Computed values

Compound; Case; Method; Remark; Reaction energy ΔE for taking up the ligand [eV]
fluorine-passivated α-Al₂O₃(0001) with 15.3 fluorine atoms per nm²; reaction Al(NH2)2* + F* + NH3(g) → Al(NH2)3* + HF(g) at a top Al atom (originally bonded to 3 O and 3 F), 1.37 nm² surface cell; ωB97M-V//r2SCAN+rVV10; "not checked against measurements; a state may be metastable"; 0.97